Calculated properties

Crystal  Space group  Theory  Result
Nb4SnC2As  P-6m2  r²SCAN  permittivity at 633 nm (ε1) 0.06; permittivity at 633 nm (ε2) 21
La3NiRu intermetallic  Pmmn, #59  r²SCAN  quadrupole coupling size (Ru) 46.4 MHz; highest NQR line (Ru) 13.8 MHz